compound & case & method & remark & principal ²⁷Al hyperfine coupling of smallest magnitude [MHz] & principal ²⁷Al hyperfine coupling of second-largest magnitude [MHz] & aluminum-27 A-tensor principal value with the largest magnitude [MHz] \\
\hline
aluminum nitride & Mo(Al) center, charge +2, spin 1/2, about Cs symmetry, nucleus: Al with 4 N at 1.86 to 1.96 Å, 3.08 Å from the atom with the most spin, mean of 2 alike & HSE & the isotropic part lacks core polarization & 20.9 & 21.4 & 26.5 \\